Simulation summary

r2SCAN meta-GGA run on STi2 (No. 58) finished: bulk modulus = 157 GPa
r2SCAN meta-GGA run on Y2V2Co15 (R-3m) finished: bulk modulus = 164 GPa